DFT results

Q: What does r²SCAN give for Cu on Hf's site in HfSiO4 [I41/amd] (remark: this charge state isn't settled)?
A: The net atomic charge of Cu from Bader analysis, defect charge state 0 is 1.54 e.

Q: What does r²SCAN give for a Cu_Ge center in Ge?
A: The net atomic charge of Cu from Bader analysis, defect charge state 0 is -0.08 e.

Q: What does r²SCAN give for a Cu_Zn center in cubic ordered Mg0.125Zn0.875Se [F-43m] (ordered alloy, Wyckoff position 4b, coordinated by 4 Se at an average distance of 2.47 Å)?
A: The net atomic charge of Cu from Bader analysis, defect charge state -1 is 0.41 e.

Q: What does r²SCAN+rVV10 give for a top Cu atom (originally bonded to 3 Br) carrying 1 TMEDA (TMEDA = tetramethylethylenediamine) on CuBr (110) (in-plane supercell area: 1.78 nm2) (remark: the whole slab distorted, so it may not be the real surface)?
A: The atoms-in-molecules (AIM) Bader charge of Cu is 0.61 e, the net Bader charge of all ligands is 0.15 e, the outward atomic displacement of Cu is 1.61 Å, the shortest surface bond of the Cu atom is 2.41 Å and the number of surface bonds retained by the Cu atom is 2.

Q: What does r²SCAN+rVV10 give for interstitial Cu in rhombohedral Bi2Se3 [R-3m]?
A: The net atomic charge of Cu from Bader analysis, defect charge state +1 is 0.41 e.